We ran PBEsol on a rutile chromium dioxide(100) slab (t_film = 4.4 Å) and found that its E_vac − EF is 5.78 eV.
When Zn₃Cd₄MgO₈ (Pm) is calculated with LDA (remark: doubtful: it includes the strain energy of another functional's geometry), the heat of formation is -1.57 eV per atom.
When SnCu₂Ag (Cmcm) is calculated with r²SCAN, the density of states within about 0.4 eV of the Fermi energy is 0.266 states/eV per atom.
We ran SevenNet-0 (machine-learned potential) on C_B⁰ (next to 5 B and 1 C) in B₁₃C₂ (R-3m) (C-rich environment, 30 atoms per supercell) and found that its energy of formation is 1.12 eV.
When Auᵢ⁰ in L12 Au₃Pd (Pd-rich environment, 32 atoms per supercell) is calculated with SevenNet-l3i5 (machine-learned potential), the energy of formation is 3.65 eV.
We ran PBEsol on a PdHfSi(010) slab (Pnma) (t_film = 7.7 Å) and found that its mean nearest-neighbour distance is 2.518 Å, its vertical distance between the film's topmost and bottommost nuclei is 6.040 Å and its minimum interatomic distance is 2.389 Å.
When a 2D sheet of CdMg₃I₈ is calculated with PBE+D4, the ionization potential (IP) is 6.42 eV.
We ran PBEsol on Ta2Nb2As4Sb3P (Cm) (remark: doubtful: the average over energy may be far from the value at the Fermi level itself, and can even change the other way) and found that its density of states within about 0.4 eV of the Fermi energy is 0.190 states/eV per atom.